FeB-type HfSi (100) surface, 6.8 Å film by rev-vdW-DF2 (remark: doubtful: it includes the strain energy of another functional's geometry) → surface energy 2.70 J/m²
monoclinic Br₃Cl₃CsPdRb (No. 5) by PET-OMAD-S+D3(BJ) (machine-learned potential) → elastic Debye temperature 162.8 K
PdAu4 (C2/m), (001) surface, 12.0 Å film by DFT-PBEsol → mean distance to the nearest neighbour 2.776 Å, distance between the film's outermost nuclei 10.50 Å, shortest distance between two atoms 2.753 Å
trigonal CdMgTe₃Zn (112̄0) surface (No. 156), 6.8 Å film by PBE0@PBE → ionization energy 6.30 eV
orthorhombic CoNi₃Si₈ (No. 47), neutral cobalt self-interstitial, 24-atom cell by DFT-PBEsol → largest shift of a host atom 2.603 Å
tetragonal Ba₄O₁₂PbSnZr₂ (No. 139) by DFT-r2SCAN (remark: doubtful: it includes the strain energy of another functional's geometry) → energy of mixing from Ba2ZrSnO6 and Ba2ZrPbO6 in the P4/mmm structure -2.636 meV/atom
Ag₃Au, (111) slab, about 9 Å thick, with Sb for the outermost Au by DFT-PBEsol → work function 4.51 eV
Cd6S3TeSe2 (P31m) by DFT-PBEsol → electron effective mass 0.06 electron masses
monoclinic ordered Sc₀.₆In₀.₄N (No. 12) by DFT-r2SCAN → mean distance from In to its 6 nearest neighbours 2.316 Å
Ru, (111) slab, about 13 Å thick by DFT (LDA) → density of states within about 0.2 eV of the Fermi level 1.215 states/eV per atom
wurtzite InSb (101̄0) surface, 15.9 Å film by DFT-PBEsol → surface energy 0.39 J/m²
Al2NP (R3m), neutral N-on-P antisite, 28-atom cell by DFT-PBEsol → mean outward shift of the defect site's first shell of neighbours -0.305 Å, largest shift of a host atom 0.350 Å
hexagonal Al₅W (No. 182), neutral tungsten-site vacancy, 48-atom cell, W-rich by optB88-vdW (remark: doubtful: it includes the strain energy of another functional's geometry) → formation energy 2.31 eV
rhombohedral PTe₂Ti₂ (No. 166), 2D slab, 3 layers by optB88-vdW → work function 5.10 eV
rhombohedral As₂BeSn (112̄0) surface (No. 160), 5.9 Å film by DFT-PBE (remark: doubtful) → density of states within about 0.2 eV of the Fermi level 0.219 states/eV per atom
VSeO4 (P21/c), neutral O vacancy (next to 1 Se and 2 V), 48-atom cell by DFT-PBEsol (remark: doubtful) → calculated widest gap near the Fermi level 0.318 eV